Calculated properties

Calculations on VSbSe3 in Pnma with r²SCAN+rVV10 yield an elastic stiffness constant C44 of 21.6 GPa, an elastic stiffness constant C55 of 17.0 GPa and an elastic stiffness constant C66 of 42.1 GPa.

With r²SCAN+U+rVV10, we obtain for CdCl₈Mn₂Sr in P2/m a magnetic moment per atom of 0.0 μB/atom.